DFT results

We ran rev-vdW-DF2 on C at the CSL interface of Cu(111) with two graphene layers (one solute atom per 0.66 nm², matched at 12:13 surface cells, rotated by 16.1°, graphene strained by -1.5% and -1.5%) (remark: not checked against measurements; an idealized interface, with no sites tried inside the graphene) and found that its segregation energy from an interstitial site in bulk Cu (negative if bound) (most stable site) is -0.19 eV.

When the reaction O-[C3H9Si]* + MoCl5 → O-MoCl4* + [C3H9Si]Cl at a full inhibitor layer of (dimethylamino)trimethylsilane (bound by SiMe3(NMe2) + H* → SiC3H9* + C2H7N; 3.4 per nm²) on amorphous TiO₂ surface bearing 4.1 OH groups per nm² (1.46 nm² cell, gas at 10 Pa) is calculated with transition-state theory on rev-vdW-DF2//r²SCAN+rVV10 (remark: not checked against measurements; a surface atom is drawn up, over an unknown barrier; an unconfirmed saddle; one patch of a glass that a learned potential made; other bonds change too; with estimated vibrations), the Arrhenius activation energy of the reaction from the adsorbed state (400 °C) is 0.92 eV, the log10 of the rate constant of the reaction from the adsorbed state in s⁻¹ (400 °C) is 4.6, the log10 of the reverse rate constant in s⁻¹ (400 °C) is 8.4 and the log10 of the reaction probability per collision (400 °C) is -9.3.

When an O atom (bonded to 2 In and 2 Zn; 3.63 Å from the defect) at interstitial H (charge -1; as a hydroxyl; nearest metals Zn at 2.2 Å, Zn at 2.4 Å, Zn at 2.4 Å, Zn at 2.4 Å and Zn at 2.4 Å) in amorphous In-Zn oxide (In:Zn = 1:3) is calculated with HSE06 on r²SCAN geometries (remark: such values missed their lab check; a learned potential made the glass; it may ionize in a larger cell; metals trap two of the electrons, and in HSE06 such forms are almost never as stable as charge +1), the quadrupole coupling C_Q of ¹⁷O is -1.60 MHz.

When Cu_4/Si(100)-(2×1) with each dimer capped by one NH₂ and one H, all NH₂ groups lying along one side of the row (lowest form found, unreacted with the surface) is calculated with DFT-PBEsol (remark: the same calculation in r2SCAN+rVV10 missed its lab check; an atom lies within the surface; may include a change of the surface itself; includes the cost of raising sunken adatoms to the surface; rests on an intact structure that is metastable against reacting with the surface), the energy to detach one atom as an isolated adatom is 0.47 eV.